First-principles data

Compound, Symmetry, Case, Theory, Work function Φ [eV], observed
cubic Laves phase ZrNi₂ (111), -, "outermost layer half a plane of Zr, subsurface 3 Ni", DFT (r2SCAN), 3.40, -
C15 ScNi₂ (100), -, "outermost layer half a plane of Ni, subsurface Sc", DFT (r2SCAN), 3.81, -
CaAgAu2Ga2, P-3m1, "(0001) surface, ending in Ca over AuGa", DFT (r2SCAN), 2.79, -
Mn3TeS8, R-3m, "(0001) surface, ending in 4 S over Mn3Te", r²SCAN+rVV10, 5.55, -
MnFeAl₁₂ (100), Amm2, "outermost layer 2 Al, subsurface Al and MnAl₂", DFT (r2SCAN), 4.39, -
Ag₂SnSe₃ (110), Imm2, "outermost layer half a plane of Ag, subsurface Se and Sn", r²SCAN+rVV10, 5.58, -
Ti₈C₅ (101̄1), R3̄m, "outermost layer 4 Ti, subsurface 3 C", DFT (r2SCAN), 4.63, -
nickel (101̄1), P6₃/mmc, "outermost layer half a plane of Ni, subsurface Ni and Ni", DFT (r2SCAN), 4.72, Ni (Fm-3m): work function = 5.22 eV
Cr3Rh, Pm-3n, "(111) surface, ending in half a plane of Rh over 3 Cr", DFT (r2SCAN), 4.02, -
ThSiSe, I4/mmm, "(001) surface, ending in Se over Th", DFT (r2SCAN), 4.60, -
orthorhombic molybdenum nickel boride (011), -, "outermost layer half a plane of Ni, subsurface MoB", DFT (r2SCAN), 4.57, -
PuNi₅ (101̄0), P6/mmm, "outermost layer PuNi, subsurface Ni", DFT (r2SCAN), 3.43, -
YWC₂ (100), Pnma, "outermost layer C, subsurface C and YW", DFT (r2SCAN), 4.12, -
ZrRuIrGa (100), F4̄3m, "outermost layer ZrGa, subsurface RuIr", DFT (r2SCAN), 3.58, -
ScNi2P2, I4/mmm, "(001) surface, ending in half a plane of Sc over P", DFT (r2SCAN), 3.28, -
Y₂Rh₂CuSi₃ (001), Amm2, "outermost layer Y, subsurface Si, 2 Rh, Si, Y and Si", DFT (r2SCAN), 2.86, -
Ba₂Pt₃O₈ (110), C2/m, "outermost layer O, subsurface O and Ba", DFT (r2SCAN), 4.11, -
Ca₃Ga₄ (101), Immm, "outermost layer half a plane of Ca, subsurface Ca and Ga", DFT (r2SCAN), 2.57, -
Ca₂RhZn₃ (0001), R3̄m, "outermost layer half a plane of Rh, subsurface Ca", DFT (r2SCAN), 2.60, -
L21 GdAg₂In (111), -, "outermost layer Ag, subsurface In", DFT (r2SCAN), 3.90, -
Fe₇Co (0001), R3̄m, "outermost layer Fe, subsurface Fe, Fe and Fe", DFT (r2SCAN), 3.75, -
Ce₂Sb (103), I4/mmm, "outermost layer Ce, subsurface Sb", r²SCAN+rVV10, 3.28, -
Fe₃N₂ (010), Pbcm, "outermost layer Fe, subsurface Fe₂N, 2 N and Fe₂N", DFT (r2SCAN), 4.58, -
Ca₅Rh₂ (001), C2/c, "outermost layer Ca, subsurface Ca and CaRh", DFT (r2SCAN), 2.65, -
HfCoSi (100), Pnma, "outermost layer 2 Hf, subsurface Co", DFT (r2SCAN), 3.61, -
La2Pt4CuSi3, P-4m2, "(100) surface, ending in LaPt2Si2 over LaPt2CuSi", DFT (r2SCAN), 4.08, -
Ir₂Al₅ (101̄1), P6₃/mmc, "outermost layer Al, subsurface Al and 2 Ir", DFT (r2SCAN), 4.35, -
La₂PtAl₆Si₄ (0001), R3̄m, "outermost layer Al, subsurface Si", DFT (r2SCAN), 4.23, -
D03 Fe3Ga, Fm-3m, "(111) surface, ending in half a plane of Fe over Ga", DFT (r2SCAN), 4.27, -
Cu3Au-type ZrIr₃ (110), -, "outermost layer 2 Ir, subsurface ZrIr", DFT (r2SCAN), 4.66, -
Ba4SrGa5Sn, P-6m2, "(10-11) surface, ending in Ba (out of BaGa) over Sr (out of BaSr) and Ga3Sn", DFT (r2SCAN), 2.10, -
yttrium nickel borocarbide (001), I4/mmm, "outermost layer B, subsurface 2 Ni", DFT (r2SCAN), 5.59, -